According to r2SCAN, orthorhombic titanium orthosilicate [No. 30] has a reciprocal of the direction-averaged inverse hole effective mass of 1.488 mₑ.

At the PBEsol level, Sb2WO6 [Aea2] (-2% biaxial strain in the (010) plane) shows a reciprocal of the direction-averaged inverse hole effective mass of 1.094 mₑ, a strain energy of 4.527 meV per atom and an average in-plane stress (tensile positive) of -2.678 GPa.

At the PBEsol+D3 level, w-aluminum nitride (+1.6% uniaxial strain along [0001]) shows a reciprocal of the direction-averaged inverse hole effective mass of 0.706 mₑ, a strain energy of 2.722 meV per atom and a tension-positive uniaxial stress of 5.288 GPa.

At the LDA level, orthorhombic CsCdClI2 [No. 47] (-0.5% biaxial strain in the (010) plane) shows a reciprocal of the direction-averaged inverse hole effective mass of 0.583 mₑ.